* Mo (bcc) grain boundary (Σ3, twist, (110) plane) with Ar solute, A = 0.84 nm² per solute: DFT-PBEsol (remark: only its sign in r2SCAN was checked against measurements) Rice-Wang strengthening energy per solute atom (positive = strengthening, negative = embrittling), solute left at its as-cleaved site -5.81 eV